Bi$_2$TeSe$_2$ (C2/m) / r2SCAN+D3(BJ) / E$_f$ -0.39 eV atom⁻¹ [measured: Bi2TeSe2 (R-3m): formation enthalpy = -128 kJ/mol]
SbSnPS$_6$ (R3) / MACE-MPA-0 (machine-learned potential) / E$_f$ -0.08 eV atom⁻¹